First-principles data

Calculations on BiO2 in C2/c (at 600 K) with r2SCAN meta-GGA yield a κ_L of 2.4 W m⁻¹ K⁻¹, an isotopically pure lattice thermal conductivity of 2.4 W m⁻¹ K⁻¹, a lattice thermal conductivity at a crystallite size of 100 nm of 2.0 W m⁻¹ K⁻¹, a lattice contribution to the thermal diffusivity of 0.86 mm²/s, a volumetric specific heat at constant volume of 2.74 MJ/(m³ K) and a heat-capacity-weighted mean anharmonic linewidth relative to frequency (%) of 4.9.

Calculations on pyrochlore ytterbium pyrogermanate (for T = 600 K) with r2SCAN meta-GGA yield a κ_L of 3.6 W m⁻¹ K⁻¹, an isotopically pure lattice thermal conductivity of 3.6 W m⁻¹ K⁻¹, a lattice thermal conductivity at a crystallite size of 100 nm of 2.7 W m⁻¹ K⁻¹, a lattice contribution to the thermal diffusivity of 1.0 mm²/s, a volumetric specific heat at constant volume of 3.53 MJ/(m³ K) and a heat-capacity-weighted mean anharmonic linewidth relative to frequency (%) of 4.3.

Calculations on CdZnO2 in P-4m2 (at 300 K) with r2SCAN meta-GGA yield a κ_L of 16 W m⁻¹ K⁻¹, an isotopically pure lattice thermal conductivity of 17 W m⁻¹ K⁻¹, a lattice thermal conductivity at a crystallite size of 100 nm of 10 W m⁻¹ K⁻¹, a lattice contribution to the thermal diffusivity of 6.6 mm²/s, a volumetric specific heat at constant volume of 2.48 MJ/(m³ K) and a heat-capacity-weighted mean anharmonic linewidth relative to frequency (%) of 1.1.

Calculations on FeSnSbO6 in P42nm (for T = 300 K) with r2SCAN+U yield a κ_L of 24 W m⁻¹ K⁻¹, an isotopically pure lattice thermal conductivity of 24 W m⁻¹ K⁻¹, a lattice thermal conductivity at a crystallite size of 100 nm of 12 W m⁻¹ K⁻¹, a lattice contribution to the thermal diffusivity of 8.9 mm²/s, a volumetric specific heat at constant volume of 2.67 MJ/(m³ K) and a heat-capacity-weighted mean anharmonic linewidth relative to frequency (%) of 1.0.

With r2SCAN meta-GGA, we obtain for PbAl2S4 in Cccm (for T = 300 K) a κ_L of 1.2 W m⁻¹ K⁻¹, an isotopically pure lattice thermal conductivity of 1.3 W m⁻¹ K⁻¹, a lattice thermal conductivity at a crystallite size of 100 nm of 1.2 W m⁻¹ K⁻¹, a lattice contribution to the thermal diffusivity of 0.81 mm²/s, a volumetric specific heat at constant volume of 1.54 MJ/(m³ K) and a heat-capacity-weighted mean anharmonic linewidth relative to frequency (%) of 5.6.

With r2SCAN+rVV10, we obtain for K3AsSe3 in P213 (for T = 300 K) a κ_L of 0.35 W m⁻¹ K⁻¹, an isotopically pure lattice thermal conductivity of 0.35 W m⁻¹ K⁻¹, a lattice thermal conductivity at a crystallite size of 100 nm of 0.32 W m⁻¹ K⁻¹, a lattice contribution to the thermal diffusivity of 0.28 mm²/s, a volumetric specific heat at constant volume of 1.25 MJ/(m³ K) and a heat-capacity-weighted mean anharmonic linewidth relative to frequency (%) of 5.2.

With r2SCAN meta-GGA, we obtain for Na4Al3Ge3O12Cl in P-43n (for T = 300 K) a κ_L of 5.3 W m⁻¹ K⁻¹, an isotopically pure lattice thermal conductivity of 5.3 W m⁻¹ K⁻¹, a lattice thermal conductivity at a crystallite size of 100 nm of 2.8 W m⁻¹ K⁻¹, a lattice contribution to the thermal diffusivity of 2.8 mm²/s, a volumetric specific heat at constant volume of 1.89 MJ/(m³ K) and a heat-capacity-weighted mean anharmonic linewidth relative to frequency (%) of 2.2.

With r2SCAN meta-GGA, we obtain for Hf2FePtBi2 in I-42d (for T = 300 K) a κ_L of 6.7 W m⁻¹ K⁻¹, an isotopically pure lattice thermal conductivity of 6.8 W m⁻¹ K⁻¹, a lattice thermal conductivity at a crystallite size of 100 nm of 4.1 W m⁻¹ K⁻¹, a lattice contribution to the thermal diffusivity of 3.6 mm²/s, a volumetric specific heat at constant volume of 1.89 MJ/(m³ K) and a heat-capacity-weighted mean anharmonic linewidth relative to frequency (%) of 0.74.

Calculations on orthorhombic copper germanate (for T = 300 K) with r2SCAN+rVV10 yield a κ_L along a of 5.2 W m⁻¹ K⁻¹, a κ_lat (b axis) of 21 W m⁻¹ K⁻¹ and a lattice part of the thermal conductivity along c of 3.6 W m⁻¹ K⁻¹.

With r2SCAN meta-GGA, we obtain for Zn3Al2Se6 in R3 (for T = 600 K) a κ_L of 3.1 W m⁻¹ K⁻¹, an isotopically pure lattice thermal conductivity of 3.1 W m⁻¹ K⁻¹, a lattice thermal conductivity at a crystallite size of 100 nm of 1.8 W m⁻¹ K⁻¹, a lattice contribution to the thermal diffusivity of 1.8 mm²/s, a volumetric specific heat at constant volume of 1.70 MJ/(m³ K) and a heat-capacity-weighted mean anharmonic linewidth relative to frequency (%) of 3.0.

Calculations on LuY3O6 in C2 (for T = 600 K) with r2SCAN meta-GGA yield a κ_L of 4.9 W m⁻¹ K⁻¹, an isotopically pure lattice thermal conductivity of 4.9 W m⁻¹ K⁻¹, a lattice thermal conductivity at a crystallite size of 100 nm of 3.2 W m⁻¹ K⁻¹, a lattice contribution to the thermal diffusivity of 1.8 mm²/s, a volumetric specific heat at constant volume of 2.67 MJ/(m³ K) and a heat-capacity-weighted mean anharmonic linewidth relative to frequency (%) of 3.1.

With r2SCAN meta-GGA, we obtain for SrHfWO6 in P-31c (at 300 K) a κ_L along a of 4.3 W m⁻¹ K⁻¹, a κ_lat (b axis) of 4.3 W m⁻¹ K⁻¹ and a lattice part of the thermal conductivity along c of 2.6 W m⁻¹ K⁻¹.

With r2SCAN meta-GGA, we obtain for Zr2N2S in P63/mmc (for T = 600 K) a κ_L along a of 11 W m⁻¹ K⁻¹, a κ_lat (b axis) of 11 W m⁻¹ K⁻¹ and a lattice part of the thermal conductivity along c of 5.5 W m⁻¹ K⁻¹.

Calculations on BiMnIrO6 in P42nm (for T = 600 K) with r2SCAN+U (remark: metallic, and in good metals electrons carry most of the heat; the lattice part leaves out scattering by electrons, so may be too high) yield a κ_L of 2.0 W m⁻¹ K⁻¹, an isotopically pure lattice thermal conductivity of 2.0 W m⁻¹ K⁻¹, a lattice thermal conductivity at a crystallite size of 100 nm of 1.8 W m⁻¹ K⁻¹, a lattice contribution to the thermal diffusivity of 0.60 mm²/s, a volumetric specific heat at constant volume of 3.28 MJ/(m³ K) and a heat-capacity-weighted mean anharmonic linewidth relative to frequency (%) of 5.3.

Calculations on Mg2Si5N8 in Cc (at 300 K) with r2SCAN meta-GGA yield a κ_L of 9.2 W m⁻¹ K⁻¹, an isotopically pure lattice thermal conductivity of 9.3 W m⁻¹ K⁻¹, a lattice thermal conductivity at a crystallite size of 100 nm of 4.6 W m⁻¹ K⁻¹, a lattice contribution to the thermal diffusivity of 4.3 mm²/s, a volumetric specific heat at constant volume of 2.14 MJ/(m³ K) and a heat-capacity-weighted mean anharmonic linewidth relative to frequency (%) of 1.5.

Calculations on In2GaAs3 in I-4m2 (for T = 300 K) with r2SCAN+rVV10 yield a κ_L of 16 W m⁻¹ K⁻¹, an isotopically pure lattice thermal conductivity of 16 W m⁻¹ K⁻¹, a lattice thermal conductivity at a crystallite size of 100 nm of 6.2 W m⁻¹ K⁻¹, a lattice contribution to the thermal diffusivity of 11 mm²/s, a volumetric specific heat at constant volume of 1.50 MJ/(m³ K) and a heat-capacity-weighted mean anharmonic linewidth relative to frequency (%) of 0.87.

Calculations on Sr2PdHfO6 in P21/c (for T = 600 K) with r2SCAN meta-GGA yield a κ_L along a of 2.2 W m⁻¹ K⁻¹, a κ_lat (b axis) of 2.2 W m⁻¹ K⁻¹ and a lattice part of the thermal conductivity along c of 2.2 W m⁻¹ K⁻¹.

With r2SCAN meta-GGA, we obtain for In2SnO5 in Pnma (for T = 300 K) a κ_L along a of 2.6 W m⁻¹ K⁻¹, a κ_lat (b axis) of 2.4 W m⁻¹ K⁻¹ and a lattice part of the thermal conductivity along c of 1.8 W m⁻¹ K⁻¹.

In experiments on ZnGeAs2 (I-42d), the thermal conductivity is 0.11 W/(cm K) (300 K). With r2SCAN meta-GGA, we obtain for zinc germanium arsenide in P-4m2 (for T = 300 K) a κ_L of 26 W m⁻¹ K⁻¹, an isotopically pure lattice thermal conductivity of 27 W m⁻¹ K⁻¹, a lattice thermal conductivity at a crystallite size of 100 nm of 11 W m⁻¹ K⁻¹, a lattice contribution to the thermal diffusivity of 15 mm²/s, a volumetric specific heat at constant volume of 1.72 MJ/(m³ K) and a heat-capacity-weighted mean anharmonic linewidth relative to frequency (%) of 0.73.

Calculations on BeZnSn2As4 in I-4 (at 600 K) with r2SCAN meta-GGA yield a κ_L of 8.2 W m⁻¹ K⁻¹, an isotopically pure lattice thermal conductivity of 8.4 W m⁻¹ K⁻¹, a lattice thermal conductivity at a crystallite size of 100 nm of 4.2 W m⁻¹ K⁻¹, a lattice contribution to the thermal diffusivity of 4.8 mm²/s, a volumetric specific heat at constant volume of 1.70 MJ/(m³ K) and a heat-capacity-weighted mean anharmonic linewidth relative to frequency (%) of 1.4.

Calculations on CoMn(PO4)2 in P21/m (for T = 300 K) with r2SCAN+U yield a κ_L along a of 5.9 W m⁻¹ K⁻¹, a κ_lat (b axis) of 6.4 W m⁻¹ K⁻¹ and a lattice part of the thermal conductivity along c of 5.4 W m⁻¹ K⁻¹.

With r2SCAN meta-GGA, we obtain for Mg6Ge2Si in Immm (for T = 300 K) a κ_L along a of 7.1 W m⁻¹ K⁻¹, a κ_lat (b axis) of 6.8 W m⁻¹ K⁻¹ and a lattice part of the thermal conductivity along c of 6.0 W m⁻¹ K⁻¹.

With r2SCAN+U, we obtain for LiMoO2 in R-3m (for T = 600 K) a κ_L along a of 4.0 W m⁻¹ K⁻¹, a κ_lat (b axis) of 4.0 W m⁻¹ K⁻¹ and a lattice part of the thermal conductivity along c of 2.4 W m⁻¹ K⁻¹.

With r2SCAN meta-GGA, we obtain for Ce3CdAlS7 in P63 (for T = 600 K) a κ_L along a of 0.73 W m⁻¹ K⁻¹, a κ_lat (b axis) of 0.73 W m⁻¹ K⁻¹ and a lattice part of the thermal conductivity along c of 0.92 W m⁻¹ K⁻¹.